NV⁻ in diamond with back Si at (0, 0, +1)% strain, 0.53% ¹³C and 10% ²⁹Si by r2SCAN broken-symmetry total energies -> singlet energy relative to the triplet 0.25 eV